{"compound": "tetragonal In(001) on an orthorhombic InGaN2(010) [wurtzite (10-10)] substrate", "method": "r²SCAN+rVV10", "remark": "this method failed a lab check: work of separation", "work per unit area to separate the interface into two free surfaces [J/m²]": 1.60}